Calculated properties

compound  symmetry  theory  result
Sc2MoO6  P2/c  r²SCAN  formation enthalpy -3.1 eV atom⁻¹
CdFe$_4$O$_{12}$V$_2$  No. 194  r2SCAN+U  density 4.53 g/cc; ΔE vs. competing phases 69 meV atom⁻¹